[r²SCAN+rVV10] wurtzite AlN with Y on 16.7% of the cation sites, (0001) film at -3% biaxial strain, one quasi-random Al40Y8N48 cell, single domain (remark: this method missed its lab check): piezoelectric constant d33,f of a clamped film (along its normal) = 3.28 pm/V